DFT results

Crystal & Case & Theory & Remark & Result \\
\hline
hydrolytic cleavage of the silicon–oxygen bond of the SiO$_2$ model compound Si(OH)$_2$F-OSiH$_3$ by H2O in an aqueous medium & neat H₂O, associative path, 6 added explicit H₂O & PBE0-D3(BJ)/SMD//B3LYP-D4 & this method missed its lab check; in ωB97M-V/SMD it lies below a neighboring minimum, so is no barrier from that side & Gibbs energy of the second transition state relative to the separated reactants (H transfer, 25 °C) 34.1 kJ/mol; Gibbs energy of the third transition state relative to the separated reactants (H transfer, 25 °C) 41.8 kJ/mol; Gibbs energy of the fourth transition state relative to the separated reactants (Si-O breaks, 25 °C) 48.2 kJ/mol \\
glassy Ga$_2$O$_3$ & Ga atom (bonded to 5 O; 3.74 Å from the defect) at an O vacancy (charge +2; the missing O was bonded to 3 Ga; nearest metals Ga at 2.2 Å, Ga at 2.5 Å, Ga at 2.5 Å, Ga at 3.0 Å and Ga at 3.6 Å) & r2SCAN meta-GGA & such values missed their lab check; a learned potential made the glass; the sign means little, as η is near 1 & quadrupole coupling C_Q of ⁷¹Ga -5.6 MHz; field-gradient asymmetry η 0.93 \\
bare GaN(10$\bar{1}$0) surface & P atom (bonded to 3 H, and to Ga of the surface) of intact adsorbed PH3, surface coverage 1.01 nm⁻² & PBEsol ΔSCF on r²SCAN+rVV10 geometries & not checked against measurements & core-level P 2p3/2 binding-energy shift (relative to P bonded to 3 H in gaseous PH3) -0.31 eV \\
Si at the Σ3 (111)[1-10] symmetric tilt grain boundary in bcc Ta & one solute atom per 0.76 nm² & RPBE & only its sign in r2SCAN was checked against measurements & Rice-Wang change in the work of separation per solute atom (negative if embrittling) (solute at its most stable site on either fracture surface) 0.15 eV \\
4H-SiC & Be-O pair (Be$_\text{Si}$–O$_\text{i}$), minimum-energy configuration at every charge state & HSE06 hybrid DFT & not checked against measurements & change in formation energy at a hydrostatic volume change of -1.5% (charge -1, Fermi level at the valence band top) 179 meV; change in formation energy at a hydrostatic volume change of +1.5% (charge -1, Fermi level at the valence band top) -178 meV; change in formation energy at +2% biaxial strain in the (001) plane (charge -1, Fermi level at the valence band top) -530 meV; change in formation energy at -1% strain under uniaxial stress along [100] in the most favourable orientation (charge -1, Fermi level at the valence band top) -59 meV; change in formation energy at +1% strain under uniaxial stress along [100] in the most favourable orientation (charge -1, Fermi level at the valence band top) -158 meV \\
glassy InGaZnO$_4$ & In atom (with a share of the trapped electrons; neighbours O at 2.12, 2.13, 2.21 and 2.27 Å; nearest metal In at 2.83 Å; 1.78 Å from the defect) at an O vacancy with one H 3.5 Å away (charge -1; as H on metal; the missing O was bonded to 3 In and 1 Ga; the metals nearest to the vacant site are In at 1.6 Å, In at 1.8 Å, In at 2.2 Å, Zn at 3.5 Å and Ga at 3.6 Å) & LAK ΔSCF on r²SCAN geometries & not checked against measurements; a learned potential made the glass; metals trap two of the electrons, and in HSE06 such forms are almost never as stable as charge +1; without the cell's charged background, about 0.2 eV higher per unit of positive charge & core-level In 3d binding-energy shift (relative to its element's mean in the defect-free film) -0.08 eV \\
alpha-MoO$_3$ & P interstitial, atoms exchanged with reservoirs of the pure elements & HSE06 hybrid DFT & a lower state may be missing; an unsure finite-size correction; not checked against measurements & formation energy with Fermi level at valence band top (charge +5) -13.71 eV \\
amorphous In-Zn mixed oxide with a molar In-to-Zn ratio of 2:1 & In atom (bonded to 6 O; 3.66 Å from the defect) at interstitial H (charge -1; as a hydroxyl; nearest metals Zn at 2.5 Å, In at 2.5 Å, Zn at 2.5 Å, In at 2.9 Å and Zn at 3.1 Å) & HSE06 on r²SCAN geometries & such values missed their lab check, which had only other elements; a learned potential made the glass; it may ionize in a larger cell; metals trap two of the electrons, and in HSE06 such forms are almost never as stable as charge +1 & quadrupole coupling C_Q of ¹¹⁵In 189 MHz \\